Computed values

amorphous InGaZnO4 of low density (4.75 g/cm³), In atom (bonded to 5 O; 3.81 Å from the defect) at an O vacancy holding one H (charge -1; as H on metal; the missing O was bonded to 3 In; nearest metals In at 1.6 Å, In at 1.9 Å, In at 2.1 Å, Zn at 3.0 Å and Zn at 3.3 Å) / r2SCAN meta-GGA (remark: such values missed their lab check, which had only other elements; a learned potential made the glass; it may ionize in a larger cell; metals trap two of the electrons, and in HSE06 such forms are almost never as stable as charge +1) / quadrupole coupling C_Q of ¹¹⁵In 463 MHz / field-gradient asymmetry η 0.89
monoclinic ZrO2 in P2_1/c, No. 14, fluorine on the oxygen site paired with silicon on the zirconium site, in its lowest form at each charge / HSE06 hybrid DFT (remark: not checked against measurements) / lowest principal value of the elastic dipole (positive if it expands the crystal) (charge -1, Fermi level at the valence band top) 4.9 eV / middle principal value of the elastic dipole (positive if it expands the crystal) (charge -1, Fermi level at the valence band top) 8.1 eV / highest principal value of the elastic dipole (positive if it expands the crystal) (charge -1, Fermi level at the valence band top) 13.3 eV